Calculated properties

According to PBEsol + transition-state theory with r²SCAN vibrations, a vacant Si site (Va$_{Si}$) in Mo$_3$Si in Pm$\bar{3}$n (remark: the same calculation in r2SCAN missed its lab check on diffusion in compounds; an unusually large prefactor, for which the harmonic approximation is untested) has a log10(D$_{defect}$ / cm² s⁻¹) at 300 °C of -37.5. According to r²SCAN+rVV10, the reaction O(surface) + Cl2(g) → 2 Cl(surface) + 1/2 O2(g) on initially bare RuO2(110), after replacing 7.7 O per nm² by 2 Cl each (1.18 nm² cell) (remark: not checked against measurements; a rebuilt layer, which a real surface needn't reach; its electronic state is in doubt) has a ΔE$_r$ averaged over coverage from 0 to this value of -0.60 eV.